{"compound": "Co2(AsO4)Cl", "space_group": "P21/m", "method": "r2SCAN+U", "vibrational free energy (50 K) [meV/atom]": 64, "vibrational free energy (100 K) [meV/atom]": 62, "vibrational free energy (200 K) [meV/atom]": 51, "vibrational free energy (298 K) [meV/atom]": 33, "vibrational free energy (600 K) [meV/atom]": -61, "vibrational free energy (1000 K) [meV/atom]": -240}